Calculated properties

Q: What does PBEsol ΔSCF on r2SCAN geometries give for an O atom (bonded to 1 Ti at 1.98 Å and 2 Hf at 2.02 to 2.06 Å; 4.1 Å from the defect's centre; 2.0 Å into the amorphous HfO2 from the electrode's outer plane) at O on C's site (2.0 Å into the electrode from the electrode's outer plane) in a stack of Ti3AlC(001)/a-HfO2/Ti3AlC(001) MIM structure (remark: atoms' shifts narrowly missed their lab check; one small model of the interface; the stack's own moments are left out; the shift's zero is unsure by a few tenths of an eV)?
A: The core-level O 1s binding-energy shift (relative to the mean line 3 to 5.5 Å from the metal in the amorphous HfO2 without the defect) is -0.43 eV, the initial-state part of the O 1s shift (relative to the mean line 3 to 5.5 Å from the metal in the amorphous HfO2 without the defect) is -0.08 eV and the final-state (screening) part of the O 1s shift (relative to the mean line 3 to 5.5 Å from the metal in the amorphous HfO2 without the defect) is -0.35 eV.

Task: estimate the r2SCAN-D4/SMD//B3LYP-D4 result for the breaking of the Si-O bond in a cluster model of SiO2, Si(OH)3-OSi(OH)3, on reaction with HF in the aqueous phase (2 further explicit waters, etchant at 1 mol/L, associative path) (remark: this method missed its lab check; the change with temperature is unreliable).
Answer: log10 of the Eyring rate per bond in s⁻¹ (80 °C, 1 mol/L of etchant) 4.2

Task: estimate the DFT-HSE06 result for an interstitial hydrogen atom next to a vacancy on the silicon sublattice (H(i)–V(Si)) in beta-Si3N4 (net spin 0 μB at charge -1 and 1 μB at charge -2, in a metastable form at charge -1) (remark: a lower electronic state was found; one charge is never the lowest (negative U); such barriers missed their lab check, and real ones can be far lower).
Answer: classical capture barrier from the configuration-coordinate curves (hole capture at charge -2) 0.05 eV and Marcus capture barrier (hole capture at charge -2) 0.04 eV

Q: What does DFT-r2SCAN give for an O atom (bonded to 3 Ga; to 2 Ga without the defect; 3.54 Å from the defect) at interstitial H (charge -1; as a hydroxyl; nearest metals Ga at 2.5 Å, Ga at 2.6 Å, Ga at 2.8 Å, Ga at 3.0 Å and Ga at 3.2 Å) in amorphous In-Ga oxide (In:Ga = 1:5) (remark: such values missed their lab check; a learned potential made the glass; metals trap two of the electrons, and in HSE06 such forms are almost never as stable as charge +1; includes a lasting rearrangement of the glass)?
A: The quadrupole coupling C_Q of ¹⁷O is 3.20 MHz and the field-gradient asymmetry η is 0.76.

Q: What does RPBE on r2SCAN geometries give for Sn migration by the vacancy mechanism in IrSi (space group Pnma) (on Si's site, paired with a vacancy of Si, axes b < a < c, rich limits set by the pure elements or spontaneous vacancies, ignoring other compounds) (remark: the same calculation in r2SCAN missed its lab check; an upper bound; diffusion in real samples may be far faster)?
A: The activation energy of diffusion with equilibrium vacancies (Ir-rich) is 2.89 eV and the activation energy of diffusion with equilibrium vacancies (Si-rich) is 4.21 eV.

Task: estimate the optB88-vdW on rev-vdW-DF2 geometries result for an ordered monolayer of the aminosilane C11H19NSi (O-H* + R-SiMe2(NMe2) → O-SiMe2R* + HNMe2, R = benzyl) on silanol-terminated alpha-quartz SiO2(0001) (9.7 OH nm⁻², all geminal) (3.25 molecules per nm², 2 per cell) (remark: not checked against measurements).
Answer: reaction energy per molecule (from the uncoated surface and the gas, negative if favourable) -0.70 eV

Task: estimate the optB88-vdW//rev-vdW-DF2 result for the reaction Si2H6* → 2 SiH3* on Co/Si-terminated CoSi(100) precovered with 1.9 (EtCp) per nm² (1.56 nm² cell) (remark: the same calculation in rev-vdW-DF2 missed its lab check on clean surfaces' barriers; the barrier may be too high, as the path starts above the reactants' lowest state; a lower path, on which other bonds change too, may exist; the clean surface's value is doubtful; the clean surface's cell may differ in width).
Answer: energy of the transition state less that on the clean surface, both relative to the gas 0.59 eV

Task: estimate the HSE06 + one-dimensional multiphonon theory result for a chromium-on-titanium substitution (Cr(Ti)) in anatase (TiO2) (net spin 1 μB at charge +3 and 2 μB at charge +2) (remark: the same atoms are lower as another defect; the spin is unsure; the carrier changes its orbital on the way; the host also self-traps holes; such values missed their lab check badly, and real capture can be far faster).
Answer: direct multiphonon capture cross-section at 300 K (hole capture at charge +2) 6.9e-18 cm², direct multiphonon capture cross-section at 150 K (hole capture at charge +2) 1.7e-18 cm², direct multiphonon capture cross-section at 450 K (hole capture at charge +2) 1.3e-17 cm², direct multiphonon capture coefficient at 300 K (hole capture at charge +2) 6.6e-11 cm³/s and activation energy of the capture cross-section near 300 K (hole capture at charge +2) 0.05 eV

Task: estimate the DFT-r2SCAN result for a Zn atom (bonded to 4 O; to 5 O without the defect; 3.23 Å from the defect) at interstitial H (charge -1; as a hydroxyl; nearest metals Zn at 2.4 Å, Zn at 2.7 Å, Zn at 2.7 Å, In at 2.8 Å and In at 2.9 Å) in amorphous In-Zn oxide (In:Zn = 2:1) (remark: not checked against measurements; a learned potential made the glass; it may ionize in a larger cell; metals trap two of the electrons, and in HSE06 such forms are almost never as stable as charge +1; includes a lasting rearrangement of the glass; without the cell's charged background, about 0.2 eV higher per unit of positive charge; with the core hole its sign may differ).
Answer: initial-state Zn 1s binding-energy shift (relative to its element's mean in the defect-free film) 0.07 eV and initial-state Zn 1s binding-energy shift (relative to the same atom without the defect) 0.28 eV

Q: What does harmonic transition-state theory on r2SCAN+rVV10//rev-vdW-DF2 give for the reaction Ru(PhEt)(chd)* → Ru(PhEt)* + chd* on Ru(10-15) precovered with 5.9 CO per nm² (1.69 nm² cell, PhEt: ethylbenzene, chd: 1,3-cyclohexadiene) (remark: the same calculation in rev-vdW-DF2 missed its lab check on clean surfaces' barriers; the barrier may be far too high, as the path may not begin at the reactant's lowest pose; the barrier may be far too high, as the top wasn't joined to the reactant; no saddle, as the path falls straight to the products; may be too fast, as any rise to the separated fragments isn't counted)?
A: The log10 of the reaction probability per collision from the gas (300 °C, if the layer doesn't block it) is 0.0.

Task: estimate the DLPNO-CCSD(T)/CBS//B3LYP-D4 plus ωB97M-V/SMD solvation result for Si–Si bond cleavage in the silicon cluster model SiHF2-SiH3 by HF2⁻ in the presence of NH4⁺ in aqueous solution (3 further explicit waters, etchant at 1 mol/L, its parts already together, associative path) (remark: this method missed its lab check; the change with temperature is unreliable).
Answer: log10 of the Eyring rate per bond in s⁻¹ (80 °C, 1 mol/L of preassociated etchant) 0.3

Task: estimate the HSE06 on r2SCAN geometries result for an O atom (bonded to 2 Ga and 1 Zn at 1.86 to 1.99 Å) in non-crystalline In–Ga–Zn oxide with [In]:[Ga]:[Zn] = 3:2:1 (defect-free, quenched sample 3) (remark: such values missed their lab check; a learned potential made the glass).
Answer: quadrupole coupling C_Q of ¹⁷O 5.87 MHz

Task: estimate the ωB97M-V/C-PCM//B3LYP-D4 with no outer waters and a literature proton hydration energy result for the dissociation of [TaO(C6H4O2)(OH)2(H2O)]⁻ into [TaO(C6H4O2)(OH)3]²⁻ and H⁺ in water (ligand, in any protonation state: catecholate) (remark: the same calculation in ωB97M-V/SMD missed its lab check).
Answer: pKa at 25 °C 11.9

Q: What does DFT-HSE06 give for a Si vacancy near the interface between SiO2 and relaxed Si0.5Ge0.5(001) (3.3 Å into the Si0.5Ge0.5 from interface 2, at a site bonded to 2 Ge + 2 Si) (remark: one site in one model)?
A: The net spin moment (charge state +1) is 1 μB, the shortest distance across the vacancy, Ge-Ge (charge state +1) is 2.80 Å and the largest Hirshfeld spin of one atom, on Si (charge state +1) is 0.56 μB.

Task: estimate the r2SCAN+rVV10 result for initially bare Pd(111), after adsorbing 11.4 Br per nm² (0.79 nm² cell) (remark: a rebuilt layer, which a real surface needn't reach; from a provisional projection; its electronic state is in doubt; r2SCAN+rVV10's magnetism here may be an artefact).
Answer: mean ICOHP of the intact back bonds to Pd before the modification (lifted surface Pd bonded to 4 Br of the added atoms) -0.96 eV and mean ICOHP of the intact back bonds to Pd after the modification (lifted surface Pd bonded to 4 Br of the added atoms) -0.21 eV

Task: estimate the LAK with a full core hole on r2SCAN geometries result for an O atom (neighbours Zn at 1.92 Å (which has 4 O), Zn at 2.00 Å (5 O), In at 2.09 Å (5 O), Zn at 2.16 Å (6 O)) in non-crystalline In-Zn oxide of metal composition In:Zn = 1:1 (defect-free, quenched sample 6, 1 eV broadening, energy scale calibrated to ZnO's measured peak) (remark: such values missed their lab check; a learned potential made the glass).
Answer: onset of the O K-edge absorption (where the cross-section reaches 0.25 Mb) 532.08 eV, centroid of the O K-edge absorption (over 528 to 548 eV) 538.27 eV, peak energy of the O K-edge absorption (1st of 2 peaks) 535.2 eV and peak energy of the O K-edge absorption (2nd of 2 peaks) 537.6 eV

Task: estimate the DFT-HSE06 result for an antimony-on-zinc substitution (Sb(Zn)) in wurtzite ZnO (space group P63mc) (net spin 1 μB at charge +2 and 0 μB at charge +1) (remark: one charge is never the lowest (negative U); such values missed their lab check).
Answer: relaxation energy (charge +2, from the geometry of charge +1) 0.90 eV, Huang Rhys factor (charge +2, from the geometry of charge +1) 48, effective phonon energy (charge +2, along the +2/+1 configuration coordinate) 15 meV, relaxation energy (charge +1, from the geometry of charge +2) 0.76 eV, Huang Rhys factor (charge +1, from the geometry of charge +2) 30 and effective phonon energy (charge +1, along the +2/+1 configuration coordinate) 21 meV

Task: estimate the optB86b-vdW on r2SCAN geometries result for cadmium hopping between interstitial positions in cubic CoSi2 (space group Fm-3m) (remark: not checked against measurements).
Answer: migration barrier (in all three dimensions) 2.53 eV and solution energy at the highest saddle (against bulk Cd) 5.80 eV

Q: What does r2SCAN (VASP) give for S on Al's site at the coherent twin boundary on (111) in Al (space group Fm-3m)?
A: The Bader charge of S (on the site nearest the fault plane) is -1.8 e, the shortest S-Al distance (on the site nearest the fault plane) is 2.330 Å, the displacement of S off its site (on the site nearest the fault plane) is 0.87 Å, the Bader charge of S (far from the fault) is -1.8 e, the shortest S-Al distance (far from the fault) is 2.323 Å and the displacement of S off its site (far from the fault) is 0.72 Å.

Q: What does optB88-vdW//rev-vdW-DF2 give for the ligand-dissociation step Rh(CF3C(O)CC(CF3)O)* ⟶ Rh* + CF3C(O)CC(CF3)O* at the Rh(100) surface (remark: this method puts whole depositions too far uphill; a bond is so stretched that an adsorbate may be little more than its pieces; a ligand is bound by another atom than usual)?
A: The reaction energy (each species adsorbed separately) is -0.19 eV.

Q: What does DFT-r2SCAN give for an O atom (bonded to 1 In, 1 Ga and 1 Zn; 3.27 Å from the defect) at an O vacancy (charge 0; the missing O was bonded to 2 In and 1 Ga; nearest metals Zn at 1.5 Å, Ga at 1.8 Å, In at 2.2 Å, In at 2.4 Å and In at 3.7 Å) in non-crystalline In–Ga–Zn oxide with [In]:[Ga]:[Zn] = 1:2:1 (remark: not checked against measurements; a learned potential made the glass; with the core hole its sign may differ)?
A: The initial-state O 1s binding-energy shift (relative to its element's mean in the defect-free film) is -0.23 eV and the initial-state O 1s binding-energy shift (relative to the same atom without the defect) is -0.08 eV.

Q: What does PW6B95-D3(BJ)//ωB97X-D3(BJ) give for the gas-phase abstraction Ir(cod)Cp + OH → Ir(cyclo[CH2CH2CHCHCH2CHCHCH])Cp + H2O (cod: 1,5-cyclooctadiene) (remark: the same calculation in ωB97M-V missed its lab check on activation energies)?
A: The activation enthalpy at 298 K (from separated reactants, doublet path) is -28.9 kJ/mol.

Q: What does r2SCAN+rVV10 give for the band of the O-H stretch of hydrogen-bonded OH bonded to Hf and Si (the higher in wavenumber of 2 such; one mode per cell) at the reacting site after the step O-H* + Hf(NMe2)4 → O-Hf(NMe2)3* + HNMe2 on 4H-SiC(0001), with one OH on each top Si atom (1.0 nm² cell) (remark: an idealized termination; the product may have lower forms; rough for a hydrogen-bonded group)?
A: The anharmonic wavenumber (Morse estimate) is 3355 cm-1.

Task: estimate the transition-state theory on rev-vdW-DF2//r2SCAN+rVV10 result for the reaction Pb (adatom) + Si (top layer) → Pb (top layer) + Si (adatom) (an adatom's exchange into the top layer) on clean Si0.75Ge0.25(001)-(2×1) with a_in-plane = a_Si (ε = −1.0%) (2.36 nm² cell) (remark: not checked against measurements; a structure isn't fully relaxed; one random arrangement of the alloy).
Answer: log10 of the rate constant of crossing the barrier in s⁻¹ (400 °C) 3.3, log10 of the rate constant of crossing the barrier in s⁻¹ (600 °C) 5.5, log10 of the rate constant of crossing the barrier in s⁻¹ (800 °C) 6.9 and log10 of the rate constant of crossing the barrier in s⁻¹ (1000 °C) 7.9